Computed values

* InTaO3 (C2/m, monoclinic): DFT-HSE06 (remark: doubtful) hole mass (harmonic mean over directions) 1.501 m_e
* Zr2VCo2Cu (C2/m, monoclinic): DFT-PBEsol longitudinal speed of sound in a polycrystal 5.822 km/s, transverse speed of sound in a polycrystal 3.007 km/s, elastic Debye temperature 414.2 K
* RbKMn2Cl6 (Cmmm): PET-OMat-S (machine-learned potential) volume 26 Å³/atom
* BaFeSi3 (100) surface (I4mm, tetragonal), 10.6 Å slab: DFT-PBEsol work function 3.3 eV
* Ta2Al (101) surface (I4/mcm, tetragonal), 5.9 Å slab: DFT-r2SCAN density of states within about 0.2 eV of the Fermi level 0.783 states/eV per atom
* GeSb2Se4 (R3m, rhombohedral), two-dimensional structure, 1-layer: r2SCAN+rVV10 (remark: doubtful) ionization energy 5.8 eV
* NbV4Mn5 (P4/mmm), (110) surface, 6.1 Å film: DFT-PBEsol (remark: doubtful) work function 4.7 eV
* YAg2Al2 (Cmme, orthorhombic), In replacing Al (5-fold site), 1 of 12 replaced: DFT-r2SCAN substitution energy 0.3 eV
* Ta2W3Al6 (Amm2): revTPSS calculated band gap 0.0 eV
* CaRuAsF (P4/nmm, tetragonal): vdW-DF3-opt1 density of states within about 0.2 eV of the Fermi level 0.241 states/eV per atom
* CoAgAl2 (110) surface (Fm-3m, cubic), 8.5 Å slab: WC work function 4.5 eV
* Ba2Cu4GeSb3 (C222, orthorhombic): DFT-HSE06 density of states within about 0.4 eV of the Fermi level 0.276 states/eV per atom